GeSn2Se6 in C2/m by rVV10 -> formation energy -0.22 eV/atom
PbSiO4 in P2/c by r2SCAN meta-GGA -> formation energy -1.85 eV/atom
orthorhombic MgCdZn<sub>4</sub>Se<sub>2</sub>Te<sub>4</sub> in C222 by optB86b-vdW (remark: doubtful: it includes the strain energy of another functional's geometry) -> formation energy -0.53 eV/atom
LaZnGa2Al4 in P4/mmm by HSE06 hybrid DFT -> formation energy -0.32 eV/atom
cubic strontium chloride by DFT (PBEsol) -> formation energy -2.55 eV/atom [expt.: formation enthalpy -829 kJ/mol, or -2.86 eV/atom (298 K)]
tetragonal CuGa<sub>3</sub>As<sub>2</sub>Se<sub>2</sub> in P-4m2 by PET-MAD-S 1.6 (machine-learned potential) -> formation energy -0.50 eV/atom
YInTe2 in Amm2 by DFT (PBEsol) -> formation energy -0.97 eV/atom
rhombohedral Sc<sub>2</sub>GeS<sub>4</sub> in R-3m by optB86b-vdW (remark: doubtful: it includes the strain energy of another functional's geometry) -> formation energy -0.91 eV/atom
hexagonal TiNiSi in P-62m by SCAN+rVV10 -> formation energy -0.85 eV/atom
monoclinic Cs<sub>2</sub>BaMg<sub>2</sub>S<sub>4</sub> in C2/m by r²SCAN+D3(BJ)-ATM -> formation energy -1.81 eV/atom
orthorhombic CoAuIn in Imma by HSE06 hybrid DFT -> formation energy 0.32 eV/atom
Sr3Ca3Ga4As8 in C2 by vdW-DF3-opt2 -> formation energy -0.88 eV/atom
SrGeTa2O8 in C2/m by mBEEF -> formation energy -2.79 eV/atom
GaAl3As2Sb2 in P3m1 by HSE06 hybrid DFT -> formation energy -0.37 eV/atom
tetragonal Mg<sub>4</sub>ZnO<sub>5</sub> in I4/m by HSE06 hybrid DFT -> formation energy -2.52 eV/atom
orthorhombic MgRh<sub>3</sub>B in Amm2 by MACE-MPA-0 (machine-learned potential) -> formation energy -0.39 eV/atom
tetragonal Co<sub>2</sub>AgAl<sub>3</sub> in P4/mmm by r2SCAN meta-GGA -> formation energy -0.36 eV/atom
orthorhombic Pd<sub>2</sub>Cd<sub>5</sub>Ag in Cmmm by vdW-DF3-opt1 -> formation energy -0.23 eV/atom
LaCd2HgSi in I4mm by r²SCAN+SOC -> formation energy -0.43 eV/atom
BaSr3O8 in Immm by r²SCAN+D3(BJ) (remark: doubtful: it includes the strain energy of another functional's geometry) -> formation energy -2.13 eV/atom
rhombohedral LaLuP<sub>2</sub> in R-3m by DFT-LDA (remark: doubtful: it includes the strain energy of another functional's geometry) -> formation energy -1.54 eV/atom
orthorhombic NiAu<sub>5</sub> in Cmmm by r²SCAN+rVV10 -> formation energy 0.07 eV/atom
rhombohedral BaAl<sub>2</sub>B<sub>2</sub>O<sub>7</sub> in R32 by DFT (PBEsol) -> formation energy -2.87 eV/atom
trigonal Bi<sub>2</sub>STeF<sub>2</sub> in P3m1 by optPBE-vdW -> formation energy -1.28 eV/atom
tetragonal Mo<sub>2</sub>PtNi in I4/mmm by WC -> formation energy -0.15 eV/atom
tetragonal MnZnSi in P4/nmm by HSE06 hybrid DFT (remark: not the ground state; doubtful: the cell isn't fully relaxed) -> formation energy 0.03 eV/atom
orthorhombic In<sub>2</sub>Ga<sub>2</sub>As<sub>3</sub>Sb in Amm2 by DFT (PBEsol) -> formation energy -0.18 eV/atom
LiSeSbS in Pm by RPA@r²SCAN (remark: doubtful: it includes the strain energy of another functional's geometry) -> formation energy -0.75 eV/atom
rhombohedral ScAuTe<sub>2</sub> in R-3m by vdW-DF-cx -> formation energy -0.61 eV/atom
monoclinic InGa<sub>3</sub>P<sub>2</sub>As<sub>2</sub> in Cm by r2SCAN meta-GGA -> formation energy -0.45 eV/atom
rhombohedral Ba<sub>4</sub>SiGe in R-3m by PET-OMAD-S (machine-learned potential) -> formation energy -0.39 eV/atom
hexagonal Ti<sub>2</sub>RhPtGa<sub>2</sub> in P-6m2 by LAK (remark: doubtful: it includes the strain energy of another functional's geometry) -> formation energy -0.78 eV/atom